## gaseous ZnMe2, name: dimethylzinc
G0W0@ωB97X-D3(BJ)//ωB97X-D3(BJ) results
binding energy of occupied level 1, counted from the highest, with levels of like energy grouped: 9.5 eV

## unsupported (010) thin film of β-phase (C2/m) Ga₂O₃ with a thickness of 12 cation layers, pristine surface, indexed using lattice parameters 12.2, 3.0 and 5.8 Å
r2SCAN+rVV10 results
remark: not checked against measurements
cation sublattice layer spacing L1–L2 (L1 at the surface, both faces averaged): 1.739 Å
cation sublattice layer spacing L2–L3 (L1 at the surface, both faces averaged): 1.473 Å
cation sublattice layer spacing L3–L4 (L1 at the surface, both faces averaged): 1.550 Å
cation sublattice layer spacing L4–L5 (L1 at the surface, both faces averaged): 1.504 Å
cation sublattice layer spacing L5–L6 (L1 at the surface, both faces averaged): 1.530 Å
cation sublattice layer spacing L6–L7 (L1 at the surface, both faces averaged): 1.511 Å

## vitreous CaMgSi₂O₆, reaction Mg-O + NH3 → Mg-NH2 + H-O of one molecule with one Mg-O bond, typical site, 1.96 Å Mg–O bond between the attacked Mg (bonded to 4 O) and the leaving O (bonded to 1 Si, 1 Mg and 1 Ca, at 104° and 127° to the bond)
PBE0-D3(BJ) on r2SCAN+rVV10 geometries results
remark: the same calculation in r2SCAN+rVV10 missed its lab check on reaction energies; a learned potential made the glass; other bonds change too; the search is unsure in glasses with a metal; the attacked bond doesn't fully break
reaction energy ΔE referenced to the isolated molecule and the bare glass, negative if favorable: 1.46 eV

## the reaction H2* + Cl* → HCl* + H* on Si-terminated Mo3Si(110) precovered with 8.9 Cl per nm², 1.35 nm² cell
r2SCAN+rVV10//rev-vdW-DF2 results
remark: the same calculation in rev-vdW-DF2 missed its lab check on clean surfaces' barriers; the layer rearranges into a higher form than its reference, and a lower one may exist; the barrier may be too low, as DFT didn't follow the whole path
activation energy E_a (reference: reactants adsorbed separately): 0.87 eV
reverse E_a relative to isolated adsorbed products: 1.60 eV